DFT results

Compound; Space group; System; Method; Energy of substitution [eV]
AlB2-type TiB2; -; N atom occupying a B lattice site, 1 in 16; MACE-MPA-0 (machine-learned potential); 1.5
Y2PTe; R3m, no. 160; Zr atom occupying an Y lattice site (3-fold site), 1 in 14; r2SCAN meta-GGA; 1.1